Computed values

bare bixbyite-type In2O3(111), ligand transfer O* + TaF5 → O-TaF4* + F*, which hands F to a top In atom (originally bonded to 5 O), periodic surface cell, 1.78 nm² in area
functional: r2SCAN+rVV10
F-In separation at the saddle point (bond formed in the reaction): 3.42 Å
Ta-O separation at the saddle point (bond formed in the reaction): 1.88 Å
r(Ta-F) at the TS, bond broken: 3.09 Å
lower bound on the magnitude of the transition-state imaginary frequency: 93 1/cm